Computed values

When the transition state of the first step in aqueous-phase Si-N cleavage of the SiBN model compound Si(NH₂)₃-NHBH₂ by H2O (3 further explicit waters, in pure water, associative path; at this point: Si-O forms) is calculated with B3LYP-D4/C-PCM, the r(Si–N_leaving) is 1.749 Å, the imaginary frequency magnitude is 89 cm-1, the Si-O distance (forming bond) is 2.821 Å and the entering group–reaction centre–leaving group angle is 175 °. When a silicon vacancy in orthorhombic scandium monosilicide in Cmcm, orthorhombic is calculated with DFT-PBEsol (remark: the same calculation in r2SCAN missed its lab check on diffusion in compounds), the migration energy along the c axis is 0.59 eV and the defect formation energy plus migration barrier along the c axis, stoichiometric crystal at 300 °C is 2.86 eV. When the gas-phase ion-pair formation e⁻ + InH(NMe2) → In(NMe2)⁺ + H⁻ + e⁻ is calculated with B2GP-PLYP-D3(BJ)//ωB97X-D3(BJ) (remark: not checked against measurements), the thermochemical reaction threshold ΔE(0 K) is 7.29 eV. When gaseous CuCl(OH) (name: chloro(hydroxo)copper) is calculated with r²SCAN-D4//ωB97X-D3(BJ) (remark: not checked against measurements), the ionization energy without geometry relaxation is 10.43 eV. We ran rev-vdW-DF2 on CH₃CH₂OH(ads) → CH₃CH₂O(ads) + H(ads) on the Rh(111) surface (remark: not checked against measurements) and found that its reaction energy relative to isolated adsorbed species, without coadsorbate interactions is -0.24 eV. When gaseous InI3 (name: indium triiodide) is calculated with binary-encounter-Bethe (BEB) theory on Hartree-Fock orbitals with an ωB97M-V threshold (remark: not checked against measurements), the total electron impact ionisation cross-section at 70 eV is 18.4 Å², the total electron impact ionisation cross-section at 100 eV is 16.9 Å², the total electron impact ionisation cross-section at 200 eV is 12.6 Å², the total electron impact ionisation cross-section at 500 eV is 7.11 Å² and the total electron impact ionisation cross-section at 1000 eV is 4.26 Å². When an O atom (neighbours Ga at 1.82 Å (which has 3 O), Ga at 1.88 Å (4 O), In at 2.21 Å (5 O); 2.78 Å from the defect) at an O vacancy (charge +1; the missing O was bonded to 2 In and 1 Ga; nearest metals Ga at 1.9 Å, In at 2.0 Å, In at 2.5 Å, Ga at 3.3 Å and In at 3.7 Å) in InGaZnO₄ in a low-density amorphous state at 4.75 g/cm³ is calculated with HSE06 on r²SCAN geometries (remark: not checked against measurements; a learned potential made the glass; this form is never the stable one in HSE06), the contact hyperfine parameter for O-17 is -34.2 MHz, the smallest-magnitude principal component of the oxygen-17 hyperfine interaction is -21.9 MHz, the intermediate-magnitude principal component of the oxygen-17 hyperfine interaction is -22.7 MHz and the largest-magnitude principal component of the oxygen-17 hyperfine interaction is -58.1 MHz. We ran detailed balance with unit sticking on optB88-vdW//rev-vdW-DF2 on the SiCl₂/W(110) adsorption system (remark: the same calculation in rev-vdW-DF2 missed its lab check on binding energies; some starts fell apart, so it may be short-lived) and found that its common logarithm of the desorption rate coefficient k_des in s⁻¹ at 200 °C is -13.6, its common logarithm of the desorption rate coefficient k_des in s⁻¹ at 300 °C is -8.3 and its common logarithm of the desorption rate coefficient k_des in s⁻¹ at 400 °C is -4.6.